formula & space group & case & theory & remark & transition level above the bulk valence band (+1/0, at the core) [eV] & transition level above the bulk valence band (0/-1, at the core) [eV] & transition level above the bulk valence band (0/-1, in the bulk) [eV] \\
\hline
hexagonal carborundum & P6$_{3}$mc & substitutional B on the Si site at the Si-core 90° Shockley partial in the basal plane, 4H polytype, Burgers vector 1/3⟨1-100⟩, line along ⟨11-20⟩, glide plane (0001), core structure: glide set, with the single-period reconstruction, one defect per 12.3 Å of line & r2SCAN & not checked against measurements & 1.10 & 1.56 & 0.12 \\